Simulation summary

compound, symmetry, system, method, remark, result
O4 Si1 Sn1, Cmmm, +0.5% biaxial strain in the (001) plane, LDA, -, "energy relative to the unstrained cell 0.656 meV/atom; mean in-plane stress, positive in tension 2.180 GPa"
MgZnSe2, P4/mmm, -, PET-OMAD-S (machine-learned potential), without LO-TO splitting, highest zone-center phonon 234 cm-1